Simulation summary

Task: estimate the HISS + transition-state theory with a kT/h prefactor result for an interfacial O vacancy in La-doped HfO₂/SiO₂ on Si(001) (4.8 Å into the amorphous HfO2 from interface 2, the first interface of SiO2 with HfO2, total charge 0, reaction: the O vacancy + H2 → 2 H on its cations) (remark: one path at one site in one model; not checked against measurements).
Answer: log10 of the zero-point-corrected reverse rate per second (at 125 °C) -19.0 and log10 of the zero-point-corrected reverse rate per second (at 400 °C) -5.7

Task: estimate the HSE06 + transition-state theory with a kT/h prefactor result for a Si dangling bond (backed by one Ge, one O and one Si) near the interface of HfO2/SiO2 on Si0.75Ge0.25(001) strained to Si (0.6 Å into the Si0.75Ge0.25 from interface 1, the upper (001) face of Si0.75Ge0.25 against SiO2, total charge -1, reaction: Si-H → bare Si + H in a nearby bond) (remark: one path at one site in one model; the bonds that change differ from those named; this method missed its lab check).
Answer: log10 of the zero-point-corrected reverse rate per second (at 125 °C) 7.4 and log10 of the zero-point-corrected reverse rate per second (at 400 °C) 9.9

Task: estimate the HSE06+D3(BJ) + transition-state theory with a kT/h prefactor result for an O(Hf)3 dangling-bond defect near the a-HfO₂/ML-WS₂ interface (1.8 Å into the amorphous HfO2 from interface 1, total charge 0, reaction: O-H + H′2 → O-H′ + HH′) (remark: one path at one site in one model; an end point may not be fully relaxed; more than one step, with one saddle converged; not checked against measurements).
Answer: log10 of the zero-point-corrected reverse rate per second (at 125 °C) 0.0 and log10 of the zero-point-corrected reverse rate per second (at 400 °C) 5.5

Task: estimate the HISS + transition-state theory with a kT/h prefactor result for regular Hf–O bond, near-interface, HfO₂ on Ge(001) (1.8 Å into the amorphous HfO2 from interface 1, the upper (001) face of Ge against HfO2, total charge 0, reaction: among the atoms of Hf-O + H2O, a step that breaks Ge-Ge, O-Hf, O-Hf, Hf-O and O-H and forms Ge-O, Hf-O, Hf-O and O-H) (remark: one path at one site in one model; a more direct path may be much lower; an end point may not be fully relaxed; r2SCAN's zero-point terms may not suit the hybrids; not checked against measurements).
Answer: log10 of the zero-point-corrected reverse rate per second (at 125 °C) -16.7 and log10 of the zero-point-corrected reverse rate per second (at 400 °C) -4.4

Q: What does HSE06 + transition-state theory with a kT/h prefactor give for a Ge dangling bond back-bonded to three Si atoms near the SiO₂/relaxed Si₀.₇₅Ge₀.₂₅(001) interface (0.5 Å into the Si0.75Ge0.25 from interface 2, total charge 0, reaction: Ge• + NH3 → Ge-NH2 + H) (remark: one path at one site in one model; the bonds that change differ from those named; the released atom ends up bonded, not free; an end point may not be fully relaxed; the products have a lower arrangement; not checked against measurements)?
A: The log10 of the zero-point-corrected reverse rate per second (at 125 °C) is 8.7 and the log10 of the zero-point-corrected reverse rate per second (at 400 °C) is 10.7.

Q: What does r2SCAN+rVV10 + transition-state theory with a kT/h prefactor give for a Ge dangling bond (backed by two Ge and one O) near the interface of SiO2 on Ge(001) (0.6 Å into the Ge from interface 1, total charge 0, reaction: Ge• + HCl → Ge-Cl + H) (remark: one path at one site in one model; a route with other bond changes is lower; the released atom ends up bonded, not free; an end point may not be fully relaxed; may include a change elsewhere in the stack; more than one step, with one saddle converged; not checked against measurements)?
A: The log10 of the zero-point-corrected reverse rate per second (at 125 °C) is 5.8 and the log10 of the zero-point-corrected reverse rate per second (at 400 °C) is 8.9.

Task: estimate the HSE06 + transition-state theory with a kT/h prefactor result for V_O near the SiO₂/GaN interface on the polar faces of GaN (6.1 Å into the amorphous SiO2 from interface 1, the Ga face, (0001), of GaN against SiO2, total charge +1, reaction: Si-H-Si → Si-Si + H on a nearby anion) (remark: one path at one site in one model; more than one step, with one saddle converged; the products have a lower arrangement; not checked against measurements).
Answer: log10 of the zero-point-corrected reverse rate per second (at 125 °C) 5.6 and log10 of the zero-point-corrected reverse rate per second (at 400 °C) 8.8

Task: estimate the HSE06 + transition-state theory with a kT/h prefactor result for a regular Ge–Ge linkage near the (001) Ge/GeO₂ interface (model #2) (0.0 Å into the Ge from interface 1, total charge 0, reaction: Ge-Ge + HF → Ge-F + H-Ge) (remark: one path at one site in one model; may include a change elsewhere in the stack; the products have a lower arrangement; not checked against measurements).
Answer: log10 of the zero-point-corrected reverse rate per second (at 125 °C) -0.9 and log10 of the zero-point-corrected reverse rate per second (at 400 °C) 5.0

Task: estimate the HISS + transition-state theory with a kT/h prefactor result for a regular O atom near the interface of SiO2 on Si0.5Ge0.5(001) strained to Si (0.5 Å into the amorphous SiO2 from interface 1, total charge +1, reaction: H in a bond of the channel → H on the interface's O) (remark: one path at one site in one model; not checked against measurements).
Answer: log10 of the zero-point-corrected reverse rate per second (at 125 °C) -3.4 and log10 of the zero-point-corrected reverse rate per second (at 400 °C) 3.5

Task: estimate the r2SCAN + transition-state theory with a kT/h prefactor result for Si dangling-bond defect of the Si_2O≡Si type near the interface of HfO₂ on Si(001) (0.6 Å into the Si from interface 2, the lower (001) face of Si against HfO2, total charge 0, reaction: among the atoms of Si-F + H2O, a step that breaks Si-F, Hf-O, O-Hf, Hf-O and O-H and forms Si-O, O-Hf, O-H, Hf-F and Hf-O) (remark: one path at one site in one model; a more direct path may be much lower; an end point may not be fully relaxed; the products have a lower arrangement; not checked against measurements).
Answer: log10 of the zero-point-corrected reverse rate per second (at 125 °C) 6.9 and log10 of the zero-point-corrected reverse rate per second (at 400 °C) 9.6

Task: estimate the HSE06 + transition-state theory with a kT/h prefactor result for an O vacancy near the interface of amorphous HfO2 on amorphous Al2O3 (0.1 Å into the amorphous Al2O3 from interface 1, total charge +2, reaction: H in the O vacancy + H on a nearby anion → the vacancy + H2) (remark: one path at one site in one model; the vacancy has moved by the end; not checked against measurements).
Answer: log10 of the zero-point-corrected reverse rate per second (at 125 °C) -3.0 and log10 of the zero-point-corrected reverse rate per second (at 400 °C) 3.7

Task: estimate the r2SCAN + transition-state theory with a kT/h prefactor result for a Ge dangling bond backed by two Si and one Ge near the interface of SiO₂ on relaxed Si₀.₂₅Ge₀.₇₅(001) (1.4 Å into the Si0.25Ge0.75 from interface 1, total charge +1, reaction: Ge-H → bare Ge + H in a nearby bond) (remark: one path at one site in one model; the same calculation in HSE06 missed its lab check).
Answer: log10 of the zero-point-corrected reverse rate per second (at 125 °C) 6.9 and log10 of the zero-point-corrected reverse rate per second (at 400 °C) 9.6

Q: What does RPBE + transition-state theory with a kT/h prefactor give for Si dangling-bond defect of the Si_2O≡Si type near the interface of SiO₂ on Si(001) (1.2 Å into the Si from interface 1, total charge 0, reaction: Si-H + HCl → Si-Cl + H2) (remark: one path at one site in one model; not checked against measurements)?
A: The log10 of the zero-point-corrected reverse rate per second (at 125 °C) is -17.1 and the log10 of the zero-point-corrected reverse rate per second (at 400 °C) is -4.6.

Task: estimate the HSE06 + transition-state theory with a kT/h prefactor result for a regular In–O bond near the Al₂O₃/cation-terminated In₀.₅Ga₀.₅As(001) interface (0.5 Å into the amorphous Al2O3 from interface 1, the upper cation-terminated (001) face of In0.5Ga0.5As against Al2O3, total charge 0, reaction: among the atoms of In-O + HF, a step that breaks In-O and F-H and forms O-H) (remark: one path at one site in one model; a more direct path may be much lower; not checked against measurements).
Answer: log10 of the zero-point-corrected reverse rate per second (at 125 °C) -0.5 and log10 of the zero-point-corrected reverse rate per second (at 400 °C) 5.2

Task: estimate the r2SCAN+rVV10 + transition-state theory with a kT/h prefactor result for an O vacancy near the interface of amorphous Y2O3 on amorphous SiO2 (0.7 Å into the amorphous Y2O3 from interface 1, total charge 0, reaction: the O vacancy + H2 → 2 H on its cations) (remark: one path at one site in one model; the H2 is bound to the site; not checked against measurements).
Answer: log10 of the zero-point-corrected reverse rate per second (at 125 °C) -2.1 and log10 of the zero-point-corrected reverse rate per second (at 400 °C) 4.3

Q: What does HSE06 + transition-state theory with a kT/h prefactor give for a near-interface oxygen vacancy in the Al₂O₃/As-terminated GaAs(001) stack (5.9 Å into the amorphous Al2O3 from interface 1, the upper As-terminated (001) face of GaAs against Al2O3, total charge +1, reaction: H in the O vacancy → the vacancy + H on a nearby anion) (remark: one path at one site in one model; may include a change elsewhere in the stack; the products have a lower arrangement; not checked against measurements)?
A: The log10 of the zero-point-corrected reverse rate per second (at 125 °C) is 3.1 and the log10 of the zero-point-corrected reverse rate per second (at 400 °C) is 7.4.

Q: What does RPBE + transition-state theory with a kT/h prefactor give for an O vacancy near the interface of orthorhombic HfO2(100) on amorphous SiO2 (5.0 Å into the amorphous SiO2 from interface 1, total charge 0, reaction: Si-Si + a free H atom → Si• + H-Si, or a bridge of H) (remark: one path at one site in one model; an end point may not be fully relaxed; may include a change elsewhere in the stack; not checked against measurements)?
A: The log10 of the zero-point-corrected reverse rate per second (at 125 °C) is -2.3 and the log10 of the zero-point-corrected reverse rate per second (at 400 °C) is 4.1.

Q: What does r2SCAN+rVV10 + transition-state theory with a kT/h prefactor give for a •N=Si2 center near the interface of Si₃N₄ on Si(001) (3.0 Å into the amorphous Si3N4 from interface 1, total charge 0, reaction: N-H + H′2 → N-H′ + HH′) (remark: one path at one site in one model; the products have a lower arrangement; not checked against measurements)?
A: The log10 of the zero-point-corrected reverse rate per second (at 125 °C) is -6.6 and the log10 of the zero-point-corrected reverse rate per second (at 400 °C) is 1.6.

Task: estimate the r2SCAN+rVV10 + transition-state theory with a kT/h prefactor result for a C dangling bond (backed by three Si) near the interface of SiO2 on the polar faces of 4H-SiC (0.8 Å into the 4H-SiC from interface 2, the C face, (000-1), of 4H-SiC against SiO2, total charge 0, reaction: C-H + HCl → C-Cl + H2) (remark: one path at one site in one model; an end point may not be fully relaxed; the products have a lower arrangement; not checked against measurements).
Answer: log10 of the zero-point-corrected reverse rate per second (at 125 °C) -2.4 and log10 of the zero-point-corrected reverse rate per second (at 400 °C) 4.1

Q: What does HSE06 + transition-state theory with a kT/h prefactor give for a regular Si-O bond near the interface of an amorphous SiO₂ film on β-Ga₂O₃(-201) (1.7 Å into the amorphous SiO2 from interface 1, total charge 0, reaction: Si-O + H2O → Si-OH + H-O) (remark: one path at one site in one model; the bonds that change differ from those named; not checked against measurements)?
A: The log10 of the zero-point-corrected reverse rate per second (at 125 °C) is -2.0 and the log10 of the zero-point-corrected reverse rate per second (at 400 °C) is 4.3.

Q: What does HISS + transition-state theory with a kT/h prefactor give for a Ge dangling bond (backed by two Ge and one O) near the interface of Al2O3 on Ge(001) (0.3 Å into the Ge from interface 2, the lower (001) face of Ge against Al2O3, total charge 0, reaction: Ge-H → bare Ge + H on a nearby anion) (remark: one path at one site in one model; the products have a lower arrangement; not checked against measurements)?
A: The log10 of the zero-point-corrected reverse rate per second (at 125 °C) is 9.4 and the log10 of the zero-point-corrected reverse rate per second (at 400 °C) is 11.1.

Q: What does r2SCAN+rVV10 + transition-state theory with a kT/h prefactor give for the near-interface indium dangling bond (backed by two phosphorus atoms and one oxygen atom) in a stack of Al₂O₃ on indium-terminated InP(001) (0.4 Å into the InP from interface 2, the lower cation-terminated (001) face of InP against Al2O3, total charge 0, reaction: In• + NH3 → In-NH2 + H) (remark: one path at one site in one model; the released atom ends up bonded, not free; not checked against measurements)?
A: The log10 of the zero-point-corrected reverse rate per second (at 125 °C) is 4.3 and the log10 of the zero-point-corrected reverse rate per second (at 400 °C) is 8.1.